{"formula": "NbRu₅CoAl₅", "sg": "I4̄m2", "case": "at 9 GPa", "xc": "HSE12s", "calculated band gap [eV]": 0.00}
{"formula": "HgZnSe2", "sg": "Cm", "case": "+1.5% uniaxial strain along [11-20]", "xc": "HSE06", "calculated band gap [eV]": 0.71}
{"formula": "Mn₃Se₄", "sg": "Fd3̄m", "xc": "PBEsol+DMFT", "remark": "not the ground state", "calculated band gap [eV]": 0.00}
{"formula": "Ag8Ge", "sg": "I4/mmm", "xc": "optB88-vdW", "calculated band gap [eV]": 0.00}
{"formula": "Mg₂CdZnTe₄", "sg": "Cm", "xc": "DSH", "calculated band gap [eV]": 2.77}
{"formula": "Sn2HgZnS4", "sg": "R3m", "xc": "HSE06", "calculated band gap [eV]": 0.99}
{"formula": "LaCdPSe", "sg": "R3̄m", "xc": "HSE06", "calculated band gap [eV]": 1.46}
{"formula": "ScIr2Cd", "sg": "Fm-3m", "case": "on the lattice of ScIr2In", "xc": "r2SCAN+SOC", "calculated band gap [eV]": 0.00}